Calculated properties

- rutile titanium(IV) oxide in P42/mnm, #136: r²SCAN relative energy (anatase structure taken as zero) 10.66 meV per atom